First-principles data

Calculations on AgAlSnS4 (I-4) with r2SCAN with spin–orbit coupling yield a hole-band spin splitting of 23 meV and a conduction-band spin splitting of 0.00 meV.
Calculations on C13H12Br2N4OZn (#2) with r2SCAN with spin–orbit coupling yield a hole-band spin splitting of 0.00 meV, a valence-band spin-splitting coefficient α of 0.00 eV Å, a conduction-band spin splitting of 0.00 meV and a conduction band spin splitting parameter αc of 0.00 eV Å.
Calculations on Rh3LiCs2F12 (#166) with r2SCAN with spin–orbit coupling yield a hole-band spin splitting of 0.00 meV, a valence-band spin-splitting coefficient α of 0.00 eV Å, a conduction-band spin splitting of 0.00 meV and a conduction band spin splitting parameter αc of 0.00 eV Å.
Calculations on GaKGe2F8 (#2) with r2SCAN with spin–orbit coupling yield a hole-band spin splitting of 0.00 meV, a valence-band spin-splitting coefficient α of 0.00 eV Å, a conduction-band spin splitting of 0.00 meV and a conduction band spin splitting parameter αc of 0.00 eV Å.
With r2SCAN with spin–orbit coupling, we obtain for Cs2MgGeS4 (Fddd) a hole-band spin splitting of 0.00 meV, a valence-band spin-splitting coefficient α of 0.00 eV Å, a conduction-band spin splitting of 0.00 meV and a conduction band spin splitting parameter αc of 0.00 eV Å.
Calculations on C4H14Na2O9S4 (Pc) with r2SCAN with spin–orbit coupling yield a hole-band spin splitting of 3 meV and a conduction-band spin splitting of 3 meV.
With r2SCAN with spin–orbit coupling, we obtain for C15H8N2OS (#4) a hole-band spin splitting of 0.00 meV and a conduction-band spin splitting of 0.00 meV.
With r2SCAN with spin–orbit coupling, we obtain for Sn2Ba3O7 (#65) a hole-band spin splitting of 0.00 meV, a valence-band spin-splitting coefficient α of 0.00 eV Å, a conduction-band spin splitting of 0.00 meV and a conduction band spin splitting parameter αc of 0.00 eV Å.
Calculations on NaSbSeS (#160) with r2SCAN with spin–orbit coupling yield a hole-band spin splitting of 76 meV, a conduction-band spin splitting of 0.00 meV and a conduction band spin splitting parameter αc of 0.10 eV Å.
Calculations on CdRbAsO4 (#148) with r2SCAN with spin–orbit coupling yield a hole-band spin splitting of 0.00 meV, a valence-band spin-splitting coefficient α of 0.00 eV Å, a conduction-band spin splitting of 0.00 meV and a conduction band spin splitting parameter αc of 0.00 eV Å.
Calculations on C2H3Cd2N3O5S (C2/c) with r2SCAN with spin–orbit coupling yield a hole-band spin splitting of 0.00 meV, a valence-band spin-splitting coefficient α of 0.00 eV Å, a conduction-band spin splitting of 0.00 meV and a conduction band spin splitting parameter αc of 0.00 eV Å.
Calculations on KTl2GaI4 (P2/m) with r2SCAN with spin–orbit coupling yield a hole-band spin splitting of 0.00 meV, a valence-band spin-splitting coefficient α of 0.00 eV Å, a conduction-band spin splitting of 0.00 meV and a conduction band spin splitting parameter αc of 0.00 eV Å.
With r2SCAN with spin–orbit coupling, we obtain for C6H4CdN4S2 (P21/m) a hole-band spin splitting of 0.00 meV, a valence-band spin-splitting coefficient α of 0.00 eV Å, a conduction-band spin splitting of 0.00 meV and a conduction band spin splitting parameter αc of 0.00 eV Å.
Calculations on CsLiAgCl3 (Cmcm) with r2SCAN with spin–orbit coupling yield a hole-band spin splitting of 0.00 meV, a valence-band spin-splitting coefficient α of 0.00 eV Å, a conduction-band spin splitting of 0.00 meV and a conduction band spin splitting parameter αc of 0.00 eV Å.
Calculations on AuNa5As2 (#166) with r2SCAN with spin–orbit coupling yield a hole-band spin splitting of 0.00 meV, a valence-band spin-splitting coefficient α of 0.00 eV Å, a conduction-band spin splitting of 0.00 meV and a conduction band spin splitting parameter αc of 0.00 eV Å.
With r2SCAN with spin–orbit coupling, we obtain for C12H8N6 (#14) a hole-band spin splitting of 0.00 meV, a valence-band spin-splitting coefficient α of 0.00 eV Å, a conduction-band spin splitting of 0.00 meV and a conduction band spin splitting parameter αc of 0.00 eV Å.
Calculations on C8H16N2S4 (P21/c) with r2SCAN with spin–orbit coupling yield a hole-band spin splitting of 0.00 meV, a valence-band spin-splitting coefficient α of 0.00 eV Å, a conduction-band spin splitting of 0.00 meV and a conduction band spin splitting parameter αc of 0.00 eV Å.
With r2SCAN with spin–orbit coupling, we obtain for Be3ZnKF9 (#188) a hole-band spin splitting of 1 meV and a conduction-band spin splitting of 0.00 meV.
Calculations on K5HCl4 (#71) with r2SCAN with spin–orbit coupling yield a hole-band spin splitting of 0.00 meV, a valence-band spin-splitting coefficient α of 0.00 eV Å, a conduction-band spin splitting of 0.00 meV and a conduction band spin splitting parameter αc of 0.00 eV Å.
With r2SCAN with spin–orbit coupling, we obtain for C16H16N4O3 (#2) a hole-band spin splitting of 0.00 meV, a valence-band spin-splitting coefficient α of 0.00 eV Å, a conduction-band spin splitting of 0.00 meV and a conduction band spin splitting parameter αc of 0.00 eV Å.
With r2SCAN with spin–orbit coupling, we obtain for LuK3P2 (#72) a hole-band spin splitting of 0.00 meV, a valence-band spin-splitting coefficient α of 0.00 eV Å, a conduction-band spin splitting of 0.00 meV and a conduction band spin splitting parameter αc of 0.00 eV Å.
With r2SCAN with spin–orbit coupling, we obtain for C11H15ClN4O2 (#2) a hole-band spin splitting of 0.00 meV, a valence-band spin-splitting coefficient α of 0.00 eV Å, a conduction-band spin splitting of 0.00 meV and a conduction band spin splitting parameter αc of 0.00 eV Å.
With r2SCAN with spin–orbit coupling, we obtain for AlNSCl3 (#14) a hole-band spin splitting of 0.00 meV, a valence-band spin-splitting coefficient α of 0.00 eV Å, a conduction-band spin splitting of 0.00 meV and a conduction band spin splitting parameter αc of 0.00 eV Å.
Calculations on CdS (#59) with r2SCAN with spin–orbit coupling yield a hole-band spin splitting of 0.00 meV, a valence-band spin-splitting coefficient α of 0.00 eV Å, a conduction-band spin splitting of 0.00 meV and a conduction band spin splitting parameter αc of 0.00 eV Å.
With r2SCAN with spin–orbit coupling, we obtain for PaKRb2O4 (#10) a hole-band spin splitting of 0.00 meV, a valence-band spin-splitting coefficient α of 0.00 eV Å, a conduction-band spin splitting of 0.00 meV and a conduction band spin splitting parameter αc of 0.00 eV Å.
With r2SCAN with spin–orbit coupling, we obtain for ThLi2Br6 (#162) a hole-band spin splitting of 0.00 meV, a valence-band spin-splitting coefficient α of 0.00 eV Å, a conduction-band spin splitting of 0.00 meV and a conduction band spin splitting parameter αc of 0.00 eV Å.
With r2SCAN with spin–orbit coupling, we obtain for TiInF5 (#71) a hole-band spin splitting of 0.00 meV, a valence-band spin-splitting coefficient α of 0.00 eV Å, a conduction-band spin splitting of 0.00 meV and a conduction band spin splitting parameter αc of 0.00 eV Å.
With r2SCAN with spin–orbit coupling, we obtain for C24H22O4 (#2) a hole-band spin splitting of 0.00 meV, a valence-band spin-splitting coefficient α of 0.00 eV Å, a conduction-band spin splitting of 0.00 meV and a conduction band spin splitting parameter αc of 0.00 eV Å.
Calculations on C9H14F5PSe (P-1) with r2SCAN with spin–orbit coupling yield a hole-band spin splitting of 0.00 meV, a valence-band spin-splitting coefficient α of 0.00 eV Å, a conduction-band spin splitting of 0.00 meV and a conduction band spin splitting parameter αc of 0.00 eV Å.
With r2SCAN with spin–orbit coupling, we obtain for PbLi6I8 (#225) a hole-band spin splitting of 0.00 meV, a valence-band spin-splitting coefficient α of 0.00 eV Å, a conduction-band spin splitting of 0.00 meV and a conduction band spin splitting parameter αc of 0.00 eV Å.
With r2SCAN with spin–orbit coupling, we obtain for C13H17NO2Se (#2) a hole-band spin splitting of 0.00 meV, a valence-band spin-splitting coefficient α of 0.00 eV Å, a conduction-band spin splitting of 0.00 meV and a conduction band spin splitting parameter αc of 0.00 eV Å.
Calculations on Rb2KTlBr4 (P2/m) with r2SCAN with spin–orbit coupling yield a hole-band spin splitting of 0.00 meV, a valence-band spin-splitting coefficient α of 0.00 eV Å, a conduction-band spin splitting of 0.00 meV and a conduction band spin splitting parameter αc of 0.00 eV Å.